DFT results

| Formula | Symmetry | Functional | Density of states within about 0.2 eV of the Fermi level [states/eV per atom] | Mean Fermi velocity [10⁵ m/s] |
|---|---|---|---|---|
| tetragonal CaRhN | No. 123 | hybrid DFT (HSE06) | 0.291 | 9.446 |